Computed values

compound  symmetry  case  method  cell volume per atom [Å³ per atom]
VMo₂  I4/mmm, #139  -  rev-vdW-DF2  14.7
ScAl₂CNO  R3̄m, #166  -  HISS  11.0
PdPt₇Ge₂  Cm, #8  -  DFT-PBEsol  15.8
BaSrPtO3  C2/m  -  MACE-MPA-0 (machine-learned potential)  16.9
Cs₂Ac₂SeS₃  Pm, #6  +0.8% uniaxial strain along [100]  DFT-r2SCAN  36.3
InGa₄P₂As₃  R3m, #160  -  PET-MAD-S 1.6 (machine-learned potential)  22.9
CsAuTe₃  C2/c, #15  -  DFT-PBEsol  36.0
VCr2  I4/mmm  -  DFT-r2SCAN  11.9
Hf2TiSe4S2  C2/m  -  r2SCAN+D3(BJ)  23.3
Hg₄CdSSe₄  Imm2, #44  -  vdW-DF2  32.8
Cd2HgS2Te  Imm2  -  DFT-r2SCAN  28.6
BaLaPd₆Au₄  Immm, #71  -  WC  19.5